Simulation summary

crystal	case	theory	remark	result
bare Ir(111) surface	C atom (in CH3; bonded to 3 H, and to Ir of the surface) of the adsorbed product of the step AlMe2(OiPr) → AlMe(OiPr)* + Me*, coverage 0.98 per nm²	PBEsol ΔSCF on r²SCAN+rVV10 geometries	not checked against measurements; the product may have lower forms	core-level C 1s binding-energy shift (relative to C bonded to 3 H and Al in gaseous AlMe2(OiPr), after adding the adsorbate-free surface's work function) -1.21 eV
gaseous CF2Cl	name: chlorodifluoromethyl radical	binary-encounter-Bethe (BEB) theory on G0W0 levels//ωB97X-D3(BJ)	not checked against measurements	electron-impact ionization rate coefficient (Maxwellian electrons, kT = 2 eV) 6.7e-17 m³/s; electron-impact ionization rate coefficient (Maxwellian electrons, kT = 3 eV) 6.9e-16 m³/s; electron-impact ionization rate coefficient (Maxwellian electrons, kT = 5 eV) 5.7e-15 m³/s; electron-impact ionization rate coefficient (Maxwellian electrons, kT = 10 eV) 3.6e-14 m³/s